* a-InGaZnO4 (cooling rate 3 K/ps), O atom (bonded to 2 In and 2 Zn; 2.97 Å from the defect) at an O vacancy holding one H (charge +1; as H on metal; the missing O was bonded to 3 In and 1 Zn; nearest metals Zn at 2.0 Å, In at 2.0 Å, In at 2.7 Å, In at 3.1 Å and Ga at 3.3 Å): DFT (r2SCAN) (remark: such values missed their lab check; a learned potential made the glass; the sign means little, as η is near 1) ¹⁷O quadrupole coupling constant (C_Q) 2.28 MHz, asymmetry parameter η of the electric field gradient tensor 0.95